DFT results

PET-OMat-S (machine-learned potential) gives the point defect In_Sb (next to 3 Cr and 3 Fe) in Fe3CrSb4 in P-3m1 (1 out of 16) a ΔE_sub of 0.9 eV.